ZrTa7Al4C4 [Cm]
functional: r2SCAN
ρ<sub>calc</sub>: 10.77 g/cc
average distance from each atom to its closest neighbor: 2.348 angstrom
unit-cell edge length a: 28.54 angstrom
b-axis length: 3.100 angstrom
lattice parameter c: 5.376 angstrom
conventional-cell β: 100.8 deg